DFT results

r2SCAN+rVV10 run on zirconium copper silicide Zr₂CuSi₂ (C2/m, #12), (101̄) surface finished: workfunction = 3.89 eV